First-principles data

Formula, Symmetry, System, Theory, a-axis lattice constant [angstrom], c-axis lattice parameter [angstrom], Mean distance between the dopant and its 4 nearest neighbours [angstrom], ΔV_atom/V_atom [%]
AlGaN2, P3m1, "substitutional Zn impurity at the Ga site (ZnGa), 1 in every 9 substituted", LDA, 3.120, 5.084, 1.981, 0.210